compound & space group & method & remark & energy of formation [eV/atom] \\
\hline
Nb$_{5}$Ru$_{2}$Ta & I4/mmm & PET-OMAD-S (machine-learned potential) & - & -0.15 \\
Mn$_{3}$NPt antiperovskite & - & DFT-PBEsol & not the ground state & -0.31 \\
AsIn$_{6}$NP$_{4}$ & P3m1 & PET-OMat-S (machine-learned potential) & - & -0.10 \\
GeInSb & P2$_{1}$3 & DFT-r2SCAN & - & 0.21 \\
Ga$_{2}$Ge$_{2}$O$_{7}$ & C2/m & DFT-r2SCAN & - & -1.86 \\
GeSi$_{3}$W$_{2}$ & C2 & optB88-vdW & doubtful: it includes the strain energy of another functional's geometry & 0.12 \\
CoIr3Sb4Te4 & R3 & r2SCAN+rVV10 & - & -0.40 \\
CMg$_{2}$NTi$_{4}$ & P$\bar{3}$m1 & rev-vdW-DF2 & - & -0.77 \\
HgSe$_{3}$TeZn$_{3}$ & P3m1 & DFT-PBEsol & - & -0.45 \\
BaSiZn & P6$_{3}$/mmc & PET-OMat-S (machine-learned potential) & - & -0.37 \\
Al$_{2}$Ni$_{4}$ScTi & P4/mmm & DFT (LDA) & - & -0.69 \\
CuPt & P4/nmm & SG4 & - & -0.09 \\